Simulation summary

formula, symmetry, system, functional, remark, result, experimental value
Y6PdIn2, P-62m, "Lu substituting for Y (14-fold site), 1 in 18", LDA, doubtful: it includes the strain energy of another functional's geometry, energy of substitution 0.03 eV, -
bismuth indate (BiInO3), Pna21, "(100) surface, 6.0 Å thick film", PBEsol, -, surface energy 0.78 J/m², -
barium molybdate (BaMoO4), P21/m, -, LDA, -, calculated band-gap energy 4.21 eV, "BaMoO4 (scheelite, I41/a): optical gap 4.5 eV (powder, ball-milled 5 h at 500 rpm, crystallite size 24 nm, UV-Vis absorption)"
Mg2Ir2Al(100) surface, Immm, 3.9 Å thick film, PBEsol, -, work function Φ 4.46 eV, -
titanium mononitride (TiN), -, "Pt_{Ti} defect, 1/27 substitution", PBEsol, -, energy of substitution 7.98 eV, -
CoNi2Ga6(10-10) surface, P-3m1, 10.4 Å thick film, PBEsol, -, surface energy 1.56 J/m², -
SrAuZnGa2, I-4m2, -, r²SCAN, -, cell length a 4.446 Å; c lattice constant 10.53 Å, -
Sr6SeTe5(010) surface, C2/m, 13.9 Å thick film, HSE06, -, calculated band-gap energy 2.29 eV, -